Simulation summary

Calculations on MgB<sub>12</sub>H<sub>12</sub> (space group Cc) with r²SCAN+rVV10 yield an atomic volume of 8.4 A^3/atom.

Calculations on hexagonal Zr6AuTe2 (space group P-62m, no. 189) with r²SCAN yield a ρλ product along the least favorable axis of 93.2 ×10⁻¹⁶ Ω m².

With r²SCAN, we obtain for SrNiGe (space group Pnma) a mean Bader basin volume V<sub>Bader</sub> of Sr of 20.4 Å³, a mean Bader basin volume V<sub>Bader</sub> of Ni of 18.3 Å³ and a mean Bader basin volume V<sub>Bader</sub> of Ge of 28.9 Å³.

Calculations on Zr2Ni9Cu (space group P4/mmm) with r²SCAN yield an atomic volume of 12.1 A^3/atom.